compound & space group & system & theory & remark & result \\
\hline
magnesium monoxide & Fm-3m & As incorporated on the Mg sublattice, neutral, 1 unpaired electron, 1e20 defects/cm³ & HSE06 (partly with r²SCAN force constants) + T-matrix and Boltzmann transport & the same calculation in r2SCAN missed its lab check; leaves out scattering by the defect's spin or reorientation & κL (300 K, boundary MFP 20 nm) 16.0 W/(m·K); κL (300 K, boundary MFP 100 nm) 23.6 W/(m·K); κL (300 K, boundary MFP 1000 nm) 30.2 W/(m·K) \\
monoclinic HfO2 & P21/c & In on Hf's site next to interstitial Li, charge -1, spin 1/2, about C1 symmetry, nucleus: In with 7 O at 2.14 to 2.42 Å and 1 Li at 2.42 Å, part of the defect, 4.95 Å from the atom with the most spin & DD-PBE0 on HSE06 geometries & this charge is never the stable one & ¹¹⁵In nuclear quadrupole coupling constant 87.7 MHz; net unpaired spin inside the atomic Voronoi polyhedron 0.000 electrons \\
4H-carborundum & P63mc & N incorporated on the C sublattice neighboring Be incorporated on the Si sublattice, 4H polytype, charge 0, spin 1/2, on the hexagonal site of C and the hexagonal site of Si, about Cs symmetry, nucleus: Si with 4 C at 1.86 to 1.91 Å, 1.86 Å from the atom with the most spin, mean of 2 alike & DFT-HSE06 & - & net unpaired spin inside the atomic Voronoi polyhedron 0.007 electrons; local s-channel spin population (PAW-sphere projection) -0.003 electrons; PAW-sphere p spin population of the atom -0.004 electrons; Nd↑ − Nd↓ in the atom's PAW sphere 0.009 electrons \\
bare Si0.5Ge0.5(100) in the p(2×2) buckled-dimer reconstruction & - & N atom (bonded to 2 C and Hf; one of 2 alike) of intact adsorbed HfCp(NMe2)3, coverage 0.82 per nm² & r²SCAN ΔSCF on r²SCAN+rVV10 geometries & its lab check passed, but had no case like this; one random arrangement of the alloy; partly dissociated, with a bond stretched by over 18%; at best metastable, as a reacted form is lower & binding energy Eb of the nitrogen 1s level with respect to the vacuum level of the surface without adsorbates (calibrated to one measured line) 402.58 eV \\
initially bare rutile SnO2(110), after replacing 0.8 O per nm² by S & - & 1.29 nm² cell & r²SCAN+rVV10 & sensitive to the slab's thickness & number of broken back bonds per cell 0 \\
Zr substituting for Cu at the (112)[1-10] symmetric tilt grain boundary in θ-CuAl2 & - & one solute atom per 0.83 nm² & DFT-PBEsol & not checked against measurements; may depend strongly on the coverage; the fracture surfaces are metastable & Rice-Wang strengthening energy per solute atom (positive = strengthening, negative = embrittling), solute in its most stable site on either fracture surface -0.27 eV \\
amorphous oxide of In and Ga in the atomic ratio 3:1 & - & O atom (neighbours In at 2.09 Å (which has 5 O), In at 2.15 Å (6 O), In at 2.15 Å (6 O); 3.99 Å from the defect) at interstitial H (charge -1; as H on metal; nearest metals Ga at 1.6 Å, Ga at 2.9 Å, In at 2.9 Å, In at 3.0 Å and Ga at 3.2 Å) & r²SCAN ΔSCF & not checked against measurements; a learned potential made the glass; usually not the lowest form at this charge; without the cell's charged background, about 0.2 eV higher per unit of positive charge & ΔEB(O 1s) with respect to the pristine-film O average -0.48 eV \\
reaction 5 TiCl4(g) + 3 SiCl4(g) + 16 H2(g) → Ti5Si3(s) + 32 HCl(g) & - & - & ωB97M-V with measured sublimation enthalpies and rev-vdW-DF2's formation energy of the solid & this method missed its lab check & change in enthalpy on reaction, ΔH, at 298 K 21.20 eV \\
CuCl(110) surface & - & ligand transfer Cl* + HBr → Br* + HCl, which hands Br to a top Cu atom (originally bonded to 3 Cl), 1.60 nm² cell & ωB97M-V//r²SCAN+rVV10 & r2SCAN+rVV10 missed its lab check on barriers; a lower path may exist; the whole slab distorted, so it may not be the real surface & Ea from the adsorbed state 0.51 eV; saddle-point energy relative to the separated reactants 0.22 eV; reverse activation energy from the adsorbed products 0.78 eV; largest cumulative energy rise from any state to a later one on the reaction and desorption pathway 0.51 eV \\
amorphous LaAlO3 & - & one Ne atom, at one cell's bottleneck, in a ring of 1 Al, 3 La and 4 O atoms, centred 1.68 Å from the nearest atom of the undisturbed glass, closest contact Ne to O 2.40 Å, at the transition state & r²SCAN+rVV10 & a learned potential made the glass; bonds of the glass change & highest harmonic vibrational wavenumber of the guest in the rigid glass 350 cm^-1; harmonic wavenumber ν̃ of the 2nd highest guest mode in a rigid glass matrix 190 cm^-1 \\
gas-phase ion-pair formation e⁻ + RhCp(CO)(thf) → RhCp(CO)⁻ + THF⁺ + e⁻ & - & thf: tetrahydrofuran & B2GP-PLYP-D3(BJ)//ωB97X-D3(BJ) & not checked against measurements & thermodynamic energy threshold E_thr at 0 K 8.79 eV \\
Ni(EtCp) adsorbed on Ni/Si-terminated NiSi(111) precovered with 1.3 (EtCp) per nm² & - & 1.54 nm² cell & r²SCAN+rVV10//rev-vdW-DF2 & the same calculation in rev-vdW-DF2 missed its lab check on clean surfaces; the clean surface's cell may differ in width & ΔΔE_ads vs. clean surface (positive = weaker binding) 0.35 eV \\
surface step CH2CHCH2* + O* → CH2CHCH* + OH* on the (111) face of platinum & - & - & harmonic transition-state theory on RPBE//rev-vdW-DF2 & - & log10 k_fwd (s⁻¹ per site, unit coverages) at 200 °C -0.6; log10 k_fwd (s⁻¹ per site, unit coverages) at 300 °C 1.9; log10 k_fwd (s⁻¹ per site, unit coverages) at 400 °C 3.7; common logarithm of the rate constant of the back reaction in s⁻¹ per site, at 300 °C and unit coverages 2.9 \\
TiO2 in non-crystalline form & - & reaction Ti-O + CH3OH → Ti-OCH3 + H-O of one molecule with one Ti-O bond, at one 1.96 Å bond picked as typical, with the attacked Ti bonded to 6 O, and the leaving O to 3 Ti at angles of 99° and 102° to the bond, in the product & r²SCAN+rVV10 & a learned potential made the glass; other bonds change too; the attacked bond doesn't fully break & Bader charge on Ti at the site of attack 2.33 e; Bader charge on the leaving O atom -1.31 e; atoms-in-molecules (AIM) net charge of the molecule's oxygen -1.19 e; Bader charge q(H) of the transferred atom 0.67 e \\
perovskite SrZrO3 with K substituting for 2 Sr and 1 missing O per 8 formula units & - & lowest arrangement found, stress-free, space group Pm, pseudocubic axes a ≤ b ≤ c & r²SCAN+rVV10 & not checked against measurements; includes local shifts around the defects & avg. Zr polar shift ∥ a 0.013 Å; b component of the average Zr polar displacement 0.008 Å; average c-axis polar displacement of zirconium atoms 0.000 Å \\
perovskite BaTiO3 with 1 In for Ti and 1 interstitial H in 8 formula units & - & lowest arrangement found, stress-free, space group P1, pseudocubic axes a ≤ b ≤ c & DFT-PBEsol & not checked against measurements; the cell is polar, so this may be a frozen ferroelectric's response; includes local shifts around the defects & P_ionic from formal oxidation states 17.8 μC/cm² \\
a-InGaZnO (In:Ga:Zn = 3:2:1) & - & In atom (bonded to 5 O at 2.06 to 2.46 Å), defect-free, quenched sample 8 & HSE06 on r²SCAN geometries & such values missed their lab check, which had only other elements; a learned potential made the glass & C_Q (e²qQ/h) of ¹¹⁵In -313 MHz \\
α-Al2O3 & R-3c & Ga on Al's site next to interstitial Cu, charge 0, spin 1/2, about C3 symmetry & DD-PBE0 on HSE06 geometries & this charge is never the stable one & total aluminum spin population 0.01 electrons; total copper spin population 0.17 electrons; total gallium spin population 0.34 electrons; total oxygen spin population 0.48 electrons \\
amorphous oxide of Ga and Zn in the atomic ratio 1:2 & - & O atom (bonded to 1 Ga and 2 Zn; 2.63 Å from the defect) at an O vacancy (charge 0; the missing O was bonded to 3 Ga and 1 Zn; nearest metals Ga at 1.6 Å, Ga at 1.7 Å, Ga at 2.1 Å, Zn at 2.4 Å and Ga at 3.1 Å) & DFT-r2SCAN & such values missed their lab check; a learned potential made the glass & ¹⁷O quadrupolar coupling constant C_Q 4.66 MHz; electric-field-gradient (EFG) asymmetry η 0.76 \\
AlHI2* dissociating to AlI2* + H* on Al/Cu-terminated η2-CuAl(001) (b < c < a) & - & - & rev-vdW-DF2 & this method missed its lab check & activation barrier relative to the adsorbed reactant 0.58 eV; saddle-point energy with respect to the gaseous reactant -1.72 eV \\
surface reaction Si2H6_ad → SiH3SiH2_ad + H_ad on Si-terminated TaSi2(10-12) in the presence of 15.7 coadsorbed F per nm² & - & 1.53 nm² cell & RPBE//rev-vdW-DF2 & the layer has a lower arrangement that the search missed; the surface itself rearranges; counts from the reactant's rearranged layer; the search may have missed a lower arrangement of the layer; may include a further rebuilding of the surface; it binds differently on the clean surface; the clean surface's value is doubtful & change in transition-state energy from the clean surface, with both energies relative to the gas 1.53 eV \\
atomic Cl adsorbed on Al-terminated Ni2Al3(10-11) & - & - & optB88-vdW//rev-vdW-DF2 & the same calculation in rev-vdW-DF2 missed its lab check on binding energies & ΔG_ads (harmonic approximation, 200 °C, 10 Pa) -3.37 eV; ΔG_ads (harmonic approximation, 300 °C, 10 Pa) -3.17 eV; ΔG_ads (harmonic approximation, 400 °C, 10 Pa) -2.97 eV \\
amorphous oxide of In and Ga in the atomic ratio 1:5 & - & Ga atom (bonded to 4 O; 2.57 Å from the defect) at interstitial H (charge -1; as a hydroxyl; nearest metals Ga at 2.6 Å, Ga at 2.6 Å, Ga at 2.8 Å, Ga at 2.8 Å and In at 3.0 Å) & DFT-r2SCAN & such values missed their lab check; a learned potential made the glass; the structure isn't a minimum in HSE06; metals trap two of the electrons, and in HSE06 such forms are almost never as stable as charge +1; includes a lasting rearrangement of the glass & C_Q (e²qQ/h) of ⁷¹Ga 15.9 MHz; electric-field-gradient (EFG) asymmetry η 0.89 \\
substitutional aluminum (Al_In) with additional fluorine near the a-HfO2/a-In2O3 heterointerface & - & 3.0 Å into the amorphous In2O3 from interface 1 & HISS & one site in one model; includes a wider rearrangement of the stack; not checked against measurements & binding energy with respect to atomic F (positive = exothermic binding) at EF = EC of amorphous In2O3 4.56 eV \\
CoCp2 adsorbed on Co/Si-terminated CoSi(100) precovered with 10.2 H per nm² & - & 1.56 nm² cell & optB88-vdW//rev-vdW-DF2 & the same calculation in rev-vdW-DF2 missed its lab check on clean surfaces; includes a transfer of charge that depends on the cell, and is probably overstated & adsorption energy, with more negative values meaning stronger binding -1.32 eV \\
NH-decorated O vacancy near the interface of monoclinic HfO2(001) on an amorphous SiO2 layer & - & 0.2 Å into the monoclinic HfO2 from interface 1 & DFT-r2SCAN & one site in one model; the defect moves or rebonds away from this site; not checked against measurements & passivation reaction energy (negative if exothermic) exchanging atoms with N2 molecules and H2 molecules (Fermi level at mid-gap of monoclinic HfO2) -1.17 eV; passivation reaction energy (negative if exothermic) from NH3, releasing H2 (Fermi level at mid-gap of monoclinic HfO2) -0.18 eV \\
Pd2Al3 & P-3m1 & - & DFT-r2SCAN & - & Fermi-level density of states D(EF) of the bulk crystal 0.220 states/(eV atom) \\
near-interface oxygen vacancy in the Al2O3/In-terminated InP(001) stack & - & 0.1 Å into the amorphous Al2O3 from interface 1, the upper cation-terminated (001) face of InP against Al2O3, at a site bonded to 1 Al + 2 In & DFT-HSE06 & one site in one model; includes a wider rearrangement of the stack; not converged with the cell's size; a charge may be bound only by the small cell; this method missed its lab check & spacing of the (q/q−1) and (q+1/q) charge transition levels, U_eff = ε(q/q−1) − ε(q+1/q), at q = 0 1.58 eV \\
HfO2/SiO2 bilayer on (001)-oriented Si0.75Ge0.25 epitaxially strained to the Si lattice & - & Si atom (bonded to 1 Cl at 2.08 Å, 2 Ge at 2.34 Å and 1 Si at 2.46 Å; bonded to the added Cl; 0.8 Å into the Si0.75Ge0.25 from the Si0.75Ge0.25/SiO2 interface at the channel's lower face) at a Si dangling bond (backed by two Ge and one Si) with added Cl (charge 0; 0.1 Å into the Si0.75Ge0.25 from the Si0.75Ge0.25/SiO2 interface at the channel's lower face) in a stack & r²SCAN ΔSCF on HSE06 geometries & atoms' shifts narrowly missed their lab check; one small model of the interface; the alloy is an ordered stand-in; the frozen core made Si's shifts 12% too large in test molecules & EB(Si 2p) − ⟨EB⟩(Si 2p inside defect-free Si0.75Ge0.25) 0.76 eV \\
polar orthorhombic (Pca21) Hf0.5Zr0.5O2 with Lu on 6.25% of the cation sites and compensating vacancies on 1.56% of the O sites & - & (001) film at 0% biaxial strain, one quasi-random Hf15Zr15Lu2O63 cell, lowest unconstrained path found for polarization reversal in 32 formula units & r²SCAN+rVV10 & not checked against measurements; the path passes a structure below both polar states & polarization reversal barrier 33.5 meV per formula unit \\
hydroxylated α-cristobalite SiO2(101) (4.9 OH/nm², single silanols) & - & etch step (*O)3SiF + HF(g) → (*O)2SiF2 + *OH (HF breaking the Si-O back bond; biaxially strained by -4%), 1.50 nm² cell & rev-vdW-DF2//r²SCAN+rVV10 & r2SCAN+rVV10 missed its lab check on barriers & Ea (from the adsorbed state) 1.58 eV; saddle-point energy relative to the separated-reactant asymptote 0.93 eV; Ea,rev 0.69 eV \\
bare Al(111) & - & C atom (in C6O5W; bonded to O and W; one of 5 alike) of reacted W(CO)6 (split into C6O5W (on Al) and O (on Al)), coverage 0.91 per nm² & r²SCAN ΔSCF on r²SCAN+rVV10 geometries & its lab check passed, but had no case like this; other products may be lower & EB(C 1s) (EF = 0, calibrated to one experimental line) 286.04 eV \\